First-principles data

We ran HSE06 hybrid DFT on Ag3AlIn2Te6 (C2) and found that its m_e* is 0.10 mₑ.

When Li₅AgCu₄ (Cmmm, orthorhombic) (-0.75% [100] uniaxial strain) is calculated with DFT-LDA, the atomic volume is 12.6 A^3/atom.

We ran mBEEF on Ta4CuPtAl4 (Amm2) and found that its average DOS within approximately ±0.2 eV of the Fermi level is 0.516 states/eV per atom.

When AuGaSeS (C2, monoclinic) is calculated with r²SCAN+D3(BJ), the formation energy from the elements is -0.44 eV/atom.